Calculated properties

| Formula | Symmetry | Functional | Reflectivity (450 nm) [%] | Reflectivity (550 nm) [%] | Reflectivity (633 nm) [%] | Reflectivity (650 nm) [%] |
|---|---|---|---|---|---|---|
| Zr2Ni2Pd2InAl | P-4m2, no. 115 | DFT-r2SCAN | 43 | 45 | 43 | 42 |